First-principles data

Pr2CuFeO6 (space group P21/c) (element: Cu) was studied in r²SCAN+U, where its field gradient Vzz at Cu equals 0.25 10²¹ V/m², its asymmetry η of the gradient at Cu equals 0.35, its quadrupole coupling of ⁶³Cu equals 1.31 MHz and its quadrupole resonance frequency of ⁶³Cu equals 0.67 MHz.